HSE06 run on wz-Al0.67Sc0.33N:Ca,Si with 8.33% Ca and 8.33% Si as percentages of all cation sites, stress-free, Al24Sc16Si4Ca4N48 SQS supercell, one configuration (remark: not checked against measurements) finished: lattice constant a = 3.306 Å, lattice parameter c = 5.045 Å
r2SCAN+rVV10 run on (Ca, O)-codoped zb-Al0.67Sc0.33N (Ca on 8.33% of cation sites, O on 8.33% of anion sites), stress-free, Al28Sc16Ca4N44O4 SQS supercell, one configuration (remark: not checked against measurements) finished: lattice constant a = 4.592 Å